DFT results

Ag at the Σ13 (431) symmetric tilt boundary with a [-111] tilt axis in bcc molybdenum, substituting for Mo, 0.99 solute atoms per nm² by r2SCAN → nearest-neighbor Ag-Mo distance (shortest) 2.75 Å, net Bader charge of the Ag solute atom -0.46 e, segregation-induced normal expansion of the grain boundary, relative to the undecorated boundary 0.01 Å